Simulation summary

Compound; System; Theory; Remark; Result
amorphous In-Zn mixed oxide with a molar In-to-Zn ratio of 1:2; "Zn atom (bonded to 4 O; 3.70 Å from the defect) at an O vacancy (charge 0; the missing O was bonded to 3 In and 1 Zn; nearest metals In at 1.2 Å, Zn at 2.1 Å, In at 2.3 Å, In at 3.1 Å and In at 3.2 Å)"; r2SCAN; "such values missed their lab check; a learned potential made the glass; the structure isn't a minimum in HSE06"; "⁶⁷Zn C_Q 29.0 MHz; EFG tensor asymmetry 0.68"
bare Ru(0001) surface; "reaction [C6H17N2Si]* + Ru(chd)(CO)3 → [C6H17N2Si]Ru(chd)(CO)2* + CO (Ru(chd)(CO)3 = tricarbonyl(1,3-cyclohexadiene)ruthenium) at a full inhibitor layer of bis(dimethylamino)dimethylsilane (bound by SiMe2(NMe2)2 → SiC6H17N2* + ½ H2; 1.9 per nm²), 10 Pa gas pressure, 1.57 nm² cell"; transition-state theory on optB88-vdW//r²SCAN+rVV10; "not checked against measurements; a spectator ligand has slipped on or left its metal; from a constrained structure, not a true saddle; the true top may be higher; with estimated vibrations"; "base-10 logarithm of the per-site net rate in s⁻¹ at 150 °C, assuming no competing reactions -17.9; base-10 logarithm of the per-site net rate in s⁻¹ at 250 °C, assuming no competing reactions -15.2; base-10 logarithm of the per-site net rate in s⁻¹ at 350 °C, assuming no competing reactions -13.4"
cleavage of the Si–H bond in the SiGe cluster model Si(GeH3)(SiH3)(OH)–H by HF in aqueous solution; 3 additional explicit H₂O, etchant at 1 mol L⁻¹, associative reaction path; ωB97M-V/C-PCM//B3LYP-D4; "this method missed its lab check; the change with temperature is unreliable"; log10 of the per-bond transition state theory rate in s⁻¹ at 80 °C in 1 M etchant 0.4
Pca21-phase ZrO2 doped with 12.5% Al and 6.25% Ti (cation-site basis) and containing 3.12% compensating O vacancies (O-site basis); zero external stress, single Zr26Al4Ti2O62 SQS cell, lowest-lying free (unconstrained) switching path found, 32-f.u. cell; r²SCAN+rVV10; -; "V/N_cation at the transition state 33.02 Å³; calculated bandgap (at the transition state) 3.4 eV"